First-principles data

At the PBE level, B1 potassium chloride shows a Voigt-Reuss-Hill Poisson ratio ν_VRH of 0.265, a longitudinal sound velocity v_l (polycrystalline) of 3.913 km/s, an isotropic aggregate V_S of 2.212 km/s and a Debye temperature derived from elastic moduli of 230.4 K. As measured, it has a Poisson's ratio of 0.274 (300 K, isotropic average from elastic constants), a longitudinal speed of sound of 3.945 km/s (rock salt, 295 K, Hill average from single-crystal elastic constants, ultrasonic pulse), a transverse speed of sound of 2.18 km/s (sylvite, isotropic polycrystalline average) and a Debye temperature of 230 K (approximate).